First-principles data

ZrW2Mo2C5 in P3m1, no. 156
functional: HSE06
remark: doubtful: it includes the strain energy of another functional's geometry
enthalpy of formation: -0.1 eV per atom

La4Au3Ge in Pmm2
functional: r2SCAN
enthalpy of formation: -0.9 eV per atom

GaAl2AsN2 in P3m1
functional: LDA
remark: doubtful: it includes the strain energy of another functional's geometry
enthalpy of formation: -0.8 eV per atom

Sc2Ru3Ir in R-3m, no. 166
functional: LDA
remark: doubtful: it includes the strain energy of another functional's geometry
enthalpy of formation: -0.5 eV per atom

Zr4AuIn3 in P4/mmm
functional: vdW-DF2
enthalpy of formation: -0.2 eV per atom

BeZn4Se5 in I-4, no. 82
functional: PBEsol
enthalpy of formation: -0.7 eV per atom

ZnHgSn2As4 in I-4, no. 82
functional: r2SCAN+D3(BJ)+SOC
enthalpy of formation: -0.1 eV per atom

Al5P2As2Sb in R3m, no. 160
functional: vdW-DF3-opt2
enthalpy of formation: -0.5 eV per atom

NbSO in Pm
functional: rVV10
enthalpy of formation: -1.8 eV per atom

TiGe2O6 in P-31m
functional: LDA
enthalpy of formation: -2.5 eV per atom

Ti4MoCo3 in P4/mmm, no. 123
functional: PBEsol
enthalpy of formation: -0.3 eV per atom

Li2CaOS in P4/mmm, no. 123
functional: RPA@r2SCAN
enthalpy of formation: -2.2 eV per atom

Mg2Cd4S3Se3 in P2/m, no. 10
functional: PBEsol
enthalpy of formation: -0.8 eV per atom

Hf4InAl in P-6m2, no. 187
functional: LDA
enthalpy of formation: -0.2 eV per atom

Sn5SSe2Te2 in R3m
functional: r2SCAN+SOC
remark: doubtful: it includes the strain energy of another functional's geometry
enthalpy of formation: -0.3 eV per atom

IrB in Pnma
functional: r2SCAN
remark: doubtful: it includes the strain energy of another functional's geometry
enthalpy of formation: -0.2 eV per atom